Within r2SCAN+rVV10, RbLiTcCl<sub>6</sub> (rubidium lithium technetium chloride) (P-31c) is found to have a hole effective mass m<sub>h</sub>* in the (001) plane of 7.7 m₀ and a m<sub>h</sub>* along c of 14 m₀.